DFT results

1. CH3C(CH)CHC(CH)CH3/Ru(10-15) adsorption system: RPBE//rev-vdW-DF2 (remark: the same calculation in rev-vdW-DF2 missed its lab check) formation energy (reference species: CH4(g), H2(g)) 7.06 eV
2. single N-for-O substitution in amorphous-phase InGaZnO4, at an O site originally bonded to Ga at 1.88 Å, Zn at 2.06 Å, Ga at 2.15 Å, In at 2.18 Å, Fermi level at the conduction band minimum, against ½N2 and ½O2: HISS (remark: a learned potential made the glass; not checked against measurements, and a related check on crystals missed; one site in one model; may include the glass's own relaxation; includes a lasting rearrangement of the glass) energy of formation for charge state +1 6.25 eV
3. chain-C6 adsorbed on Mo(321), chain-C6: a chain of bare carbon atoms: optB88-vdW//rev-vdW-DF2 (remark: the same calculation in rev-vdW-DF2 missed its lab check) formation energy (reference species: CH4(g), H2(g)) 6.99 eV